DFT results

Within r2SCAN meta-GGA, La₂Th₃CN₄ (R-3m, No. 166) is found to have a net magnetic moment of 0.00 μB/atom.
PdPtSb₂Se₂ (Pca2₁, No. 29) was studied in r²SCAN+rVV10, where its formation energy equals -0.42 eV/atom.
Ba₃LaB₂₄ (Im-3m, No. 229) was studied in r2SCAN meta-GGA, where its shear modulus equals 143 GPa and its Young's modulus equals 330 GPa.
A (11-2) slab of MnAl₂O₅ (C2/c, No. 15) was studied in r2SCAN meta-GGA, where its surface energy equals 1.71 J/m2.
MgGaAlSnN₄ (I-4, No. 82) was studied in r2SCAN meta-GGA, where its formation energy equals -0.79 eV/atom.
Ta₂O₅ (P2/m, No. 10) was studied in r2SCAN meta-GGA, where its bulk modulus equals 190 GPa.
Ti₄Ge₄Sb₃Te (P4/nmm, No. 129) was studied in r²SCAN+rVV10, where its shear modulus equals 64 GPa and its Young's modulus equals 149 GPa.
Within RPBE, a (001) slab of Pt₅SnP (P4/mmm, No. 123) is found to have an adsorption energy of O by RPBE of 0.29 eV, an adsorption energy of OH by RPBE of -0.37 eV and an adsorption energy of O less that of OH by RPBE of 0.66 eV.